Calculated properties

According to r²SCAN+rVV10, PtV2Ge4 (R-3m) has a magnetic moment per atom of 0.4 Bohr magnetons per atom.